First-principles data

C on O's site in monoclinic HfO2 (space group P21/c) (on the O site with 3 Hf neighbours at a mean 2.08 Å, net spin 0 μB at charge +4 and 1 μB at charge +3, in a metastable form at charge +3) was studied in HSE06 (remark: it has rearranged away from the named sites; the host also self-traps holes; such values missed their lab check), where its emission width at 0 K (hole capture at charge +3) equals 0.63 eV.
Within HSE06, a substitutional magnesium impurity in c-Si (spin state with total moment 2 μB for defect charge 0 and 1 μB for defect charge -1) (remark: the spin is unsure; such values missed their lab check) is found to have an emission width at 0 K (hole capture at charge -1) of 0.11 eV.